compound  symmetry  functional  heat of formation [eV atom⁻¹]
monoclinic Pt2B  P21/c, no. 14  r2SCAN meta-GGA  -0.26
tetragonal CsRb2AuO  P4/mmm, no. 123  r2SCAN+rVV10  -0.75
monoclinic VPd2Pt8  C2/m, no. 12  r2SCAN meta-GGA  -0.24
monoclinic TiCu3Zn9  C2/m, no. 12  r2SCAN meta-GGA  -0.12
orthorhombic Ti4In  Immm, no. 71  r2SCAN meta-GGA  -0.11
monoclinic C8H24Cl2N2Si4  P21/c, no. 14  r2SCAN+rVV10  -0.41
orthorhombic CaBiMn2O6  Pmn21, no. 31  r2SCAN+U  -2.12
orthorhombic dicobalt boride  Pnma, no. 62  r2SCAN meta-GGA  -0.09
rhombohedral Rb4BiPu3Se8  R-3m, no. 166  r2SCAN+rVV10  -1.60
TlHg2AlBr4  P1  r2SCAN+rVV10  -0.83
Ni2FeTe3  P21/m  r2SCAN+rVV10  -0.15
rhombohedral Cs4ErY3Se8  R-3m, no. 166  r2SCAN+rVV10  -2.04
Rb5Te2Br2  Cmce  r2SCAN+rVV10  -1.47
rhombohedral silver niobate  R3c, no. 161  r2SCAN meta-GGA  -2.08
monoclinic La2Au2Al  C2/m, no. 12  r2SCAN meta-GGA  -0.80
tetragonal Mn5Sb4  I4/m, no. 87  r2SCAN meta-GGA  -0.14